[DD-PBE0] missing oxygen atom in an amorphous InGaZnO4 network quenched at 3 K/ps, structure 2, 168 atoms per cell, EF = EC, μ = ½E(O2) (remark: a learned potential made the glass; not checked against measurements): E_form (q = +2, most stable site) = 3.10 eV, E_form (q = 0, most stable site) = 2.86 eV